First-principles data

- Al-terminated γ-TiAl(110) with one Ti atom replaced by In at a depth of 4.2 Å, indexing convention: 4 atoms per unit cell: BEEF-vdW on rescaled rev-vdW-DF2 geometries (remark: the same calculation in rev-vdW-DF2 missed its lab check on pure metals) E_form(In_Ti) with respect to InH3(g) − 3/2 H2(g) and solid Ti -0.90 eV
- the gas-phase reaction Si(CH3)3(OCH3) + SiH3OH → Si(CH3)3(OSiH3) + CH3OH, second reactant: a molecular model of a lone silanol, in its smallest model; surface modeled: silica: ωB97X-D3(BJ) r(Si–O) of the reacting bond in the first reactant 1.66 angstrom, Si–O Mayer bond order in the first reactant (reacting bond) 1.12, net charge on the Si atom in reactant 1 by Hirshfeld partitioning 0.43 e, internuclear distance of the reacting H–O bond in the second reactant 0.96 angstrom, H–O Mayer bond order in the second reactant (reacting bond) 0.94
- MoSi2 (I4/mmm, tetragonal), free-standing (101) slab, 1.19 nm thick,, atomic layers: 12, termination: Si on Mo (both faces), unrelaxed first interlayer spacing: 0.99 Å, temperature: 300 K, current direction: [010]: RPBE on rescaled r2SCAN geometries (remark: not checked against measurements) ballistic conductance per width G/W at -0.2 eV relative to the Fermi level 8.54 G₀/nm, ballistic conductance per width G/W at -0.1 eV relative to the Fermi level 8.21 G₀/nm, ballistic conductance per width G/W at +0.1 eV relative to the Fermi level 6.33 G₀/nm, ballistic conductance per width G/W at +0.2 eV relative to the Fermi level 5.11 G₀/nm
- HNEt2 adsorbed on Si(100)-(2×1), with one OH and one H on each dimer, and every OH on the same side of the row, molecular adsorbate, areal density 0.85 nm⁻²: r2SCAN+rVV10 smallest H-acceptor separation among surface-donated O-H···N hydrogen bonds 1.58 angstrom, maximum adsorption-induced C–N bond length change 0.011 angstrom
- Ge, H at an interstitial site adjacent to substitutional C, at the measured lattice, charge -1, atom: Ge with 3 Ge at 2.47 Å and 1 C at 3.17 Å, 2.1 Å from the defect: r2SCAN meta-GGA ground-state Bader charge of Ge -0.01 e, shift in the QTAIM atomic charge of Ge from its value in the defect-free crystal -0.01 e
- Si3N4 on (001)-oriented Si, Si atom (bonded to 1 O at 1.61 Å and 3 N at 1.67 to 1.77 Å; bonded to the added O; 1.7 Å into the amorphous Si3N4 from the interface) at an N dangling bond (backed by two Si) with O in place of the N (charge 0; 0.6 Å into the amorphous Si3N4 from the interface) in a stack: HSE06 ΔSCF (remark: atoms' shifts narrowly missed their lab check; one small model of the interface; the frozen core made Si's shifts 12% too large in test molecules; includes this model's interface dipole) Si 2p XPS chemical shift from the mean binding energy inside the defect-free silicon 2.89 eV
- Nb on Hf's site beside a vacancy of S in free-standing monolayer 1T-HfS2: r2SCAN+rVV10 (remark: depends on the cell's size; not checked against measurements) binding energy of the complex (positive means attraction) for neutral pair from neutral constituents 0.70 eV
- rupture of the silicon–silicon bond in a Si(OH)3-SiH3 cluster representing silicon by HF together with H3O⁺ in aqueous medium, associative route in 1 M pre-associated etchant with 3 extra explicit solvent waters: DLPNO-CCSD(T)/CBS//B3LYP-D4 plus ωB97M-V/SMD solvation (remark: this method missed its lab check) overall free-energy barrier ΔG‡ (25 °C, largest climb from the reactants or any earlier minimum) 103.2 kJ/mol, log10 of the per-bond transition state theory rate in s⁻¹ at 25 °C with 1 M preformed etchant complex -5.3
- 4H-SiC, N at an interstitial site adjacent to N at an interstitial site, 4H polytype, charge -1, spin 1/2, about C1 symmetry, nucleus: Si with 4 C at 1.84 to 1.89 Å, 2.52 Å from the atom with the most spin: PBEsol on HSE06 geometries (remark: this charge is never the stable one; the isotropic part lacks core polarization) isotropic hyperfine constant a(²⁹Si) -92.7 MHz, axial component b of the ²⁹Si hyperfine tensor (A∥ = a + 2b) -8.94 MHz
- Ga(OH)2(H2O)–OGa(OH)2(H2O) + H2O (aqueous Ga–O cleavage, Ga2O3 cluster model), 3 extra explicit H2O, pure water, hydrolysis reaction: PBE0-D3(BJ)/SMD//B3LYP-D4 (remark: this method missed its lab check; the metal has fewer neighbors than in many solids, so may react far more easily than its film; the metal may hold too few waters; ωB97M-V's barriers on metals are below measured ones; forms with a further bridge, which can be much lower, were left out) overall free-energy barrier ΔG‡ (25 °C, largest climb from the reactants or any earlier minimum) 36.2 kJ/mol, lg(k/s⁻¹) per bond from Eyring theory in pure H2O at 25 °C 6.5
- H atom loss from gaseous SnH3Br to form SnH2Br: ωB97M-V//ωB97X-D3(BJ) (remark: not checked against measurements) D_0 3.12 eV
- V_GaH_2 near the interface of amorphous SiO2 on amorphous InGaZnO4, distance from interface 1 into the amorphous InGaZnO4: 2.6 Å: r2SCAN meta-GGA (remark: one site in one model; one charge is only metastable; the glass itself may hold the carrier; includes a wider rearrangement of the stack; the same calculation in HSE06 missed its lab check) (+3/+2) charge transition level above the VBM of amorphous InGaZnO4 -0.05 eV, (+2/+1) charge transition level above the VBM of amorphous InGaZnO4 -0.88 eV, (0/-1) charge transition level above the VBM of amorphous InGaZnO4 -0.52 eV